First-principles data

formula, space group, system, method, remark, result
Be substituted at the W position in non-crystalline WSi2, -, mean over sites, RPBE on r2SCAN geometries, not checked against measurements; a learned potential made the glass; sites were chosen for an easy hop of the host's atom, Em into a neighbouring V_W 0.73 eV
amorphous SiO2 on amorphous InGaZnO4 (model 2), -, In atom (bonded to 5 O at 2.07 to 2.26 Å and 1 Cl at 2.61 Å; bonded to the added Cl; 1.8 Å into the amorphous InGaZnO4 from the interface) at an O vacancy with added 2 Cl (charge 0; 1.9 Å into the amorphous InGaZnO4 from the interface) in a stack, r2SCAN ΔSCF on HSE06 geometries, atoms' shifts narrowly missed their lab check; one small model of the interface; includes a wider rearrangement of the stack, change in the same atom's In 3d binding energy on introducing the defect 0.62 eV
elementary step HI* + * → H* + I* on Mo(321) with 6.3 I/nm² pre-adsorbed, -, 1.11 nm² cell, rev-vdW-DF2, -, "breaking I-H bond distance at the TS 1.83 Å; rigid-slab imaginary frequency at the first-order saddle point, given as a positive number 493 cm-1; q_Bader(ads) at the TS -0.16 e; ZPE correction to the forward barrier -0.07 eV"
gaseous NiCl2(tmeda), -, name: dichloro(tetramethylethylenediamine)nickel, ωB97M-V//ωB97X-D3(BJ), a ground state's spin is unsure, cation relaxation energy (E_relaxed − E_neutral geometry) -0.44 eV
the aqueous cleavage of the Si-N bond of Si(NH2)2F-N(SiH3)2 (a cluster model of silicon nitride) by H3PO4 with H3O⁺, -, "3 further explicit waters, etchant at 1 mol/L, its parts already together, associative path", ωB97M-V/C-PCM//B3LYP-D4, "this method missed its lab check; the change with temperature is unreliable; probably overstates the barrier, as another protonated group would leave first; ωB97M-V's Si-N barriers are far below those from measured etch rates", log10 of the Eyring rate constant per bond (s⁻¹) at 80 °C and 1 M preassociated etchant 6.8; log10 of the Eyring rate constant per bond (s⁻¹) at 160 °C and 1 M preassociated etchant 7.7
short-circuited CoSi2(001)/Hf0.5Zr0.5O2(001)/CoSi2(001) capacitor with a ferroelectric Pca2_1 film and Si-terminated electrodes, -, "8 cation planes thick, ordered alloy, fluorite-type CoSi2 strained to fit the film, abrupt single-domain model, polarization counted from cubic fluorite, with 1/2 F added for each outermost cation at its top interface, polarized away from the top interface", PBEsol on r2SCAN+rVV10 geometries, not checked against measurements; the electrode is strained by up to 5.1%; an electrode reconstructed; includes any change in the interface's reconstruction, "energy change from the stoichiometric interface (relative to F2 at 0 K, uncorrected) -4.04 eV per F added"
α-cristobalite SiO2(101) with a single-silanol density of 4.9 nm⁻², -, "reaction O-Si(SiCl3)Cl2* + iPrOH → O-Si(SiCl3)Cl(OiPr)* + HCl (co-reactant's ligand exchange; following O-H* + Si2Cl6 → O-Si(SiCl3)Cl2* + HCl; the grafted Si is bonded to one O of the surface; SiCl3 = trichlorosilyl), 1.63 nm² cell", HSE06-D3(BJ)//r2SCAN+rVV10, r2SCAN+rVV10 missed its lab check on barriers; a higher saddle may lie on the way, activation energy Ea measured from the adsorbed state 0.65 eV; energy of the activated complex with the isolated reactants taken as zero -0.22 eV; backward activation energy from the adsorbed product complex 0.59 eV
a-InZnO (In:Zn = 1:2), -, "Zn atom (bonded to 4 O; 3.92 Å from the defect) at an O vacancy holding two H (charge +2; as one H on metal and a hydroxyl; the missing O was bonded to 2 In and 1 Zn; nearest metals Zn at 1.9 Å, In at 2.0 Å, In at 2.0 Å, In at 3.2 Å and Zn at 3.9 Å)", HSE06 on r2SCAN geometries, such values missed their lab check; a learned potential made the glass, ⁶⁷Zn quadrupolar coupling constant C_Q 22.5 MHz
orthorhombic HfO2, #29, "polar orthorhombic structure, axes b < c < a, in shear on (110) along [001], other stresses relaxed", r2SCAN, -, "minimum optical phonon frequency at Γ (8.8% shear strain, imaginary shown as negative) 2.58 THz"
anatase TiO2, I41/amd, "N on O's site next to Y on Ti's site, in its lowest form at each charge", DD-r2SCAN, the supercell may bias an open shell's anisotropy; not checked against measurements, "lowest eigenvalue of the elastic dipole tensor in charge state +1, with the Fermi level at the VBM (positive for lattice expansion) 24.9 eV; elastic dipole P_mid (intermediate eigenvalue, positive for outward expansion of the crystal), charge +1, EF = VBM 25.9 eV; largest elastic dipole eigenvalue at charge +1, Fermi energy at the valence-band maximum (positive if the lattice expands) 29.6 eV"
"Si-Br hydrolysis of Si(SiH3)3-Br by H2O (halogen-etched Si cluster model, aqueous)", -, "2 further explicit waters, in pure water, associative path", ωB97M-V/SMD//B3LYP-D4, "this method missed its lab check; no saddle was found, so a constrained structure stands in for it", "ΔG‡(TS1) vs. separated reactants (Si–O formation, 25 °C) 25.4 kJ/mol"
HfZrO4, Pc, "La on Zr's site next to N on O's site, polar orthorhombic phase, Hf and Zr in alternate (001) planes, charge +1, spin 1/2, on the O site with 2 Hf and 2 Zr at a mean 2.19 Å, about C1 symmetry, nucleus: Hf with 7 O at 1.99 to 2.45 Å and 1 N at 2.14 Å, 2.14 Å from the atom with the most spin", DD-PBE0 on HSE06 geometries, the isotropic part lacks core polarization, isotropic component of the ¹⁷⁷Hf hyperfine tensor -16.7 MHz; ¹⁷⁷Hf dipolar HFC A_dip (A∥ = A_iso + 2A_dip) -0.43 MHz